| Formula | Method | Remark | Evf of Ir [eV] | Energy of formation of an Ir self-interstitial [eV] |
|---|---|---|---|---|
| Ir self-diffusion along the Σ11 (113)[1-10] symmetric tilt grain boundary in fcc Ir | RPBE | the same calculation in r2SCAN missed its lab check | 1.36 | 5.52 |